## Gd$_{2}$TiO$_{5}$ (No. 62), gap: HSE06, wavelength: 229, period: 92, width: 28, height: 138
Meep, on r2SCAN+U with the gap of HSE06 results
extinction ratio of the wire-grid polariser at a wavelength of 229 nm: 4.1 dB
optical transmission through the wire-grid polarizer (WGP) at 229 nm: 86 %